First-principles data

At the r2SCAN+rVV10 level, amorphous Zr35Te65 oxide (remark: a learned potential made the glass; this method failed its lab check; its conductivities tend to be low) shows an Allen–Feldman thermal conductivity κAF at 300 K of 0.580 W/m·K and a thermal diffusivity α at 300 K of 0.275 mm²/s.
According to r2SCAN+rVV10, amorphous Mg45Hf31Zr24 oxide (remark: a learned potential made the glass; this method failed its lab check; its conductivities tend to be low) has an Allen–Feldman thermal conductivity κAF at 300 K of 0.957 W/m·K and a thermal diffusivity α at 300 K of 0.370 mm²/s.
At the r2SCAN+rVV10 level, Ge₃₂Te₃₃Se₃₅ glass (at.%) (remark: a learned potential made the glass; this method failed its lab check; its conductivities tend to be low) shows an Allen–Feldman thermal conductivity κAF at 300 K of 0.132 W/m·K and a thermal diffusivity α at 300 K of 0.108 mm²/s.
According to r2SCAN+rVV10, Al₀.₇Si₀.₁₄Hf₀.₀₉La₀.₀₇O₁.₂₆N₀.₂₄ glass (remark: a learned potential made the glass; this method failed its lab check; its conductivities tend to be low) has an Allen–Feldman thermal conductivity κAF at 300 K of 1.10 W/m·K and a thermal diffusivity α at 300 K of 0.474 mm²/s.
At the r2SCAN+rVV10 level, Ge₁₆Sb₁₆Se₆₈ glass (at.%) (remark: a learned potential made the glass; this method failed its lab check; its conductivities tend to be low) shows an Allen–Feldman thermal conductivity κAF at 300 K of 0.136 W/m·K and a thermal diffusivity α at 300 K of 0.107 mm²/s.
At the r2SCAN+rVV10 level, In₂O₃–SnO₂–ZnO glass (68.1 mol% In₂O₃, 18.5 mol% SnO₂, 13.4 mol% ZnO) (remark: a learned potential made the glass; this method failed its lab check; its conductivities tend to be low) shows an Allen–Feldman thermal conductivity κAF at 300 K of 0.788 W/m·K and a thermal diffusivity α at 300 K of 0.316 mm²/s.
According to r2SCAN+rVV10, (ZnO)₀.₆₈₇(GeO₂)₀.₂₈₇(Al₂O₃)₀.₀₂₆ glass (remark: a learned potential made the glass; this method failed its lab check; its conductivities tend to be low) has an Allen–Feldman thermal conductivity κAF at 300 K of 0.727 W/m·K and a thermal diffusivity α at 300 K of 0.286 mm²/s.
According to r2SCAN+rVV10, Ge₃₅As₃₃Se₃₂ glass (at.%) (remark: a learned potential made the glass; this method failed its lab check; its conductivities tend to be low) has an Allen–Feldman thermal conductivity κAF at 300 K of 0.196 W/m·K and a thermal diffusivity α at 300 K of 0.130 mm²/s.
According to r2SCAN+rVV10, Ge₄₀As₁₀Te₄₃S₇ glass (at.%) (remark: a learned potential made the glass; this method failed its lab check; its conductivities tend to be low) has an Allen–Feldman thermal conductivity κAF at 300 K of 0.150 W/m·K and a thermal diffusivity α at 300 K of 0.114 mm²/s.
At the r2SCAN+rVV10 level, amorphous Ti90Si10 oxide (remark: a learned potential made the glass; this method failed its lab check; its conductivities tend to be low) shows an Allen–Feldman thermal conductivity κAF at 300 K of 1.17 W/m·K and a thermal diffusivity α at 300 K of 0.456 mm²/s.
According to r2SCAN+rVV10, Sb₅₂Te₄₈ glass (at.%) (remark: a learned potential made the glass; this method failed its lab check; its conductivities tend to be low) has an Allen–Feldman thermal conductivity κAF at 300 K of 0.169 W/m·K and a thermal diffusivity α at 300 K of 0.144 mm²/s.
According to r2SCAN+rVV10, (SiO₂)₀.₉₅₈(Al₂O₃)₀.₀₄₂ glass (remark: a learned potential made the glass; the cells have voids; this method failed its lab check; its conductivities tend to be low) has an Allen–Feldman thermal conductivity κAF at 300 K of 0.951 W/m·K and a thermal diffusivity α at 300 K of 0.583 mm²/s.
At the r2SCAN+rVV10 level, Ga₂₁Te₇₉ glass (at.%) (remark: a learned potential made the glass; this method failed its lab check; its conductivities tend to be low) shows an Allen–Feldman thermal conductivity κAF at 300 K of 0.125 W/m·K and a thermal diffusivity α at 300 K of 0.108 mm²/s.
According to r2SCAN+rVV10, HfO₂–TeO₂ glass (42 mol% HfO₂, 58 mol% TeO₂) (remark: a learned potential made the glass; this method failed its lab check; its conductivities tend to be low) has an Allen–Feldman thermal conductivity κAF at 300 K of 0.539 W/m·K and a thermal diffusivity α at 300 K of 0.257 mm²/s.
At the r2SCAN+rVV10 level, B₃₅C₆₅ glass (at.%, mass density 2.583 g cm⁻³) (remark: a learned potential made the glass; this method failed its lab check; its conductivities tend to be low) shows an Allen–Feldman thermal conductivity κAF at 300 K of 1.95 W/m·K and a thermal diffusivity α at 300 K of 0.861 mm²/s.
At the r2SCAN+rVV10 level, amorphous Sn50In18Si18Ga14 oxide (remark: a learned potential made the glass; this method failed its lab check; its conductivities tend to be low) shows an Allen–Feldman thermal conductivity κAF at 300 K of 0.719 W/m·K and a thermal diffusivity α at 300 K of 0.302 mm²/s.
According to r2SCAN+rVV10, (ZnO)₀.₄₅₄(GeO₂)₀.₃₀₉(WO₃)₀.₂₀₆(In₂O₃)₀.₀₃₁ glass (remark: a learned potential made the glass; this method failed its lab check; its conductivities tend to be low) has an Allen–Feldman thermal conductivity κAF at 300 K of 0.579 W/m·K and a thermal diffusivity α at 300 K of 0.254 mm²/s.
According to r2SCAN+rVV10, Ge₂₀P₁₀Te₁₈Se₅₂ glass (at.%) (remark: a learned potential made the glass; this method failed its lab check; its conductivities tend to be low) has an Allen–Feldman thermal conductivity κAF at 300 K of 0.130 W/m·K and a thermal diffusivity α at 300 K of 0.104 mm²/s.
At the r2SCAN+rVV10 level, (SnO₂)₀.₅₂(ZnO)₀.₃₅(WO₃)₀.₁₃ glass (remark: a learned potential made the glass; this method failed its lab check; its conductivities tend to be low) shows an Allen–Feldman thermal conductivity κAF at 300 K of 0.775 W/m·K and a thermal diffusivity α at 300 K of 0.307 mm²/s.
According to r2SCAN+rVV10, amorphous Si45C22H22N11 at 2.372 g/cm³ (remark: a learned potential made the glass; this method failed its lab check; its conductivities tend to be low) has an Allen–Feldman thermal conductivity κAF at 300 K of 0.841 W/m·K and a thermal diffusivity α at 300 K of 0.440 mm²/s.
At the r2SCAN+rVV10 level, Te₅₇.₁₄Sb₂₈.₅₇Ge₁₄.₂₉ glass (remark: a learned potential made the glass; this method failed its lab check; its conductivities tend to be low) shows an Allen–Feldman thermal conductivity κAF at 300 K of 0.166 W/m·K and a thermal diffusivity α at 300 K of 0.139 mm²/s.
According to r2SCAN+rVV10, (SiO₂)₀.₈₆₅(ZrO₂)₀.₀₉₄(Al₂O₃)₀.₀₄₂ glass (remark: a learned potential made the glass; the cells have voids; this method failed its lab check; its conductivities tend to be low) has an Allen–Feldman thermal conductivity κAF at 300 K of 0.793 W/m·K and a thermal diffusivity α at 300 K of 0.484 mm²/s.
At the r2SCAN+rVV10 level, Ge₂₈Te₂₃Se₄₉ glass (at.%) (remark: a learned potential made the glass; this method failed its lab check; its conductivities tend to be low) shows an Allen–Feldman thermal conductivity κAF at 300 K of 0.135 W/m·K and a thermal diffusivity α at 300 K of 0.110 mm²/s.
At the r2SCAN+rVV10 level, amorphous Zn39In31Zr30 oxide (remark: a learned potential made the glass; this method failed its lab check; its conductivities tend to be low) shows an Allen–Feldman thermal conductivity κAF at 300 K of 0.869 W/m·K and a thermal diffusivity α at 300 K of 0.339 mm²/s.